- trigonal Ca$_{2}$N (calcium subnitride) (P$\bar{3}$m1, No. 164): r2SCAN+rVV10 energy cost of exfoliation per unit area (ΔE$_{exf}$) 76.2 meV/Å², E$_{exf}$ (no vdW term) 68.8 meV/Å²
- cubic AlBMg (F$\bar{4}$3m, No. 216): DFT-r2SCAN LSPR quality factor −ε′/ε″ (λ = 250 nm) 0.80, R(250 nm) 69 %, T$_{vis}$ (daylight, 10 nm thick film) 55 %, ΔR between polarizations at 250 nm 0 points
- CaMgAg2 (P4/mmm): DFT-r2SCAN ΔH$_{f}$ -0.2 eV per atom
- rhombohedral Br$_{2}$H$_{2}$Th (R$\bar{3}$m, No. 166): optB86b-vdW calculated VBM–CBM gap 2.9 eV
- CaTa2O6 (Pm-3): r2SCAN with independent particles and G0W0's gap, at long wavelengths IPA birefringence Δn(0) in the static limit 0.000, index of refraction n(λ → ∞) at the independent-particle level 2.07
- orthorhombic Cd$_{3}$Po$_{2}$Se (Imm2, No. 44): DFT-r2SCAN ρ$_{calc}$ 6.60 g/cm^3, energy above the convex hull of competing phases 16 meV atom⁻¹, crystal binding energy relative to isolated atoms 2.16 eV per atom, density of states at the Fermi level 0.00 per eV per atom
- 1T-SSeSn: r2SCAN+rVV10 ρ$_{calc}$ 5.15 g/cm^3, energy above the convex hull of competing phases 14 meV atom⁻¹, crystal binding energy relative to isolated atoms 3.55 eV per atom
- Na2ZnSiSe4 (I-42m): r2SCAN, averaged at 300 K average hole effective mass 0.97 m_0